First-principles data

Zr4CoPt [P4/mcc], (101) surface, 6.2 Å film; HSE03; theoretical bandgap 0.00 eV
tantalum molybdenum nitride Ta<sub>2</sub>MoN<sub>3</sub> [Pmc2<sub>1</sub>]; HSE06; theoretical bandgap 0.00 eV
KNaLiNiO2 [I-4m2]; LDA+U; theoretical bandgap 0.00 eV
palladium bismuth phosphide Pd<sub>8</sub>BiP<sub>3</sub> [Cm]; PBEsol; theoretical bandgap 0.00 eV
Zr4GaSnC2 [P-6m2], (11-20) surface, 5.0 Å film; HSE12s; theoretical bandgap 0.00 eV
Zr<sub>2</sub>ZnAl intermetallic [I4/mmm], (1 0 0) face, 8.6 Å thick; HISS; theoretical bandgap 0.00 eV
Ti<sub>2</sub>CoZn intermetallic [P4/mmm], (1 1 0) face, 4.2 Å thick; PBEsol+DMFT; theoretical bandgap 0.00 eV
ilmenite NiO<sub>3</sub>Ti, (11-20) face, 5.0 Å thick; r2SCAN+rVV10 (remark: not the ground state); theoretical bandgap 1.33 eV
NbRh<sub>2</sub>Al<sub>3</sub> intermetallic [P4/mmm]; HSE06; theoretical bandgap 0.00 eV
Ba2ZnH6 [Fmmm]; HSE06; theoretical bandgap 2.69 eV
TiTa4Mo5 [P4/mmm], (110) surface, 6.8 Å film; HSE06; theoretical bandgap 0.00 eV
Ag2HgSiS3Se [Cm], (010) surface, 3.9 Å film; HSE06; theoretical bandgap 1.59 eV
IPSrZr [R3m], (11-20) face, 8.1 Å thick; r2SCAN (remark: doubtful: the gap is so narrow that the bands may be crossed or inverted); theoretical bandgap 0.11 eV
S<sub>2</sub>Se<sub>2</sub>SnZr [Cm], two-dimensional crystal, 1-layer slab; LDA; theoretical bandgap 0.00 eV
Ge2SeTe [Pmc21], sheet, 2 layers; GW (G0W0@r2SCAN) (remark: doubtful: the cells may differ in a second way, such as a distortion that only some of them made, so their differences needn't come from the stated change); theoretical bandgap 0.89 eV
CuBiO3, (001) film, about 13 Å thick (on the ordered crystal's own axes), with As for the outermost Bi; HSE06; theoretical bandgap 1.59 eV
cobalt gallium germanide Co<sub>6</sub>Ga<sub>5</sub>Ge [Cmmm], (0 1 0) face, 12.1 Å thick; PBEsol+DMFT; theoretical bandgap 0.00 eV
yttrium hafnium nitride YHf<sub>2</sub>N<sub>3</sub> [P-3m1], (11-20) face, 6.5 Å thick; HSE06; theoretical bandgap 0.00 eV
Pt2SSeSnTe4 [Cm, No. 8]; HSE06+D3(BJ); theoretical bandgap 0.00 eV
niobium cobalt gallium antimonide Nb<sub>2</sub>Co<sub>2</sub>GaSb [I-42d], (1 1 0) face, 8.2 Å thick; r2SCAN+rVV10; theoretical bandgap 0.00 eV
MnCoSe2 [P-4m2]; r2SCAN+rVV10; theoretical bandgap 0.00 eV
TiCrAs [P-62m], (10-10) surface, 11.4 Å film; r2SCAN (remark: doubtful); theoretical bandgap 0.00 eV
CoFeIP [Pmm2], two-dimensional crystal, 2-layer slab; r2SCAN+rVV10; theoretical bandgap 0.00 eV
rubidium strontium tin telluride Rb<sub>2</sub>SrSnTe<sub>4</sub> [I-42m]; PBEsol+D3(BJ); theoretical bandgap 1.19 eV